Calculated properties

Calculations on an O atom (bonded to 2 In and 1 Ga; 3.79 Å from the defect) at an O vacancy holding two H (charge +2; as one H on metal and a hydroxyl; the missing O was bonded to 1 In and 3 Zn; nearest metals Zn at 1.9 Å, In at 1.9 Å, Zn at 2.0 Å, Zn at 3.1 Å and Zn at 3.2 Å) in InGaZnO₄ (amorphous, low density, 4.75 g/cm³) with r2SCAN meta-GGA (remark: not checked against measurements; a learned potential made the glass; without the cell's charged background, about 0.2 eV higher per unit of positive charge; with the core hole its sign may differ) yield an initial-state ΔBE(O 1s) vs. the O mean in the defect-free film of 0.37 eV and an initial-state chemical shift of the O 1s XPS binding energy from the same atom's defect-free value of 0.18 eV.